Simulation summary

crystal & symmetry & system & theory & remark & highest-frequency Γ mode without LO–TO splitting [cm-1] \\
\hline
BeMg4S4Te & R3m & - & HSE06 & without LO-TO splitting & 609 \\
Cu₂Sc₂SeSTe₂ & C2, #5 & at the lattice parameters of Cu₂Ga₂SeSTe₂ & PBEsol & without LO-TO splitting & 390 \\
B₂NP & Pmc2₁, #26 & - & PBEsol & without LO-TO splitting & 956 \\
Ca₂Cu₂AsSb & P-6m2, #187 & (10-10) in-plane biaxial strain of +2.4% & PBEsol & without LO-TO splitting & 236 \\